Mg₂Cd₃S₃Se₂ [Imm2]
functional: MACE-MPA-0 (machine-learned potential)
formation energy from the elements: -0.93 eV per atom